HISS predicts that interstitial H near the interface of Al2O3 on As-terminated In0.5Ga0.5As(001) (0.3 Å into the amorphous Al2O3 from interface 2, the lower As-terminated (001) face of In0.5Ga0.5As against Al2O3, bonded to 1 O at charge +1, bonded to 2 Al at charge -1) (remark: one site in one model; a metastable level in HSE06; includes a wider rearrangement of the stack; the H stays a proton, with its electrons on the stack's own atoms; its depth differs with its charge; the same calculation in HSE06 missed its lab check) has an Et − Ev (0/-1), In₀.₅Ga₀.₅As of 0.39 eV.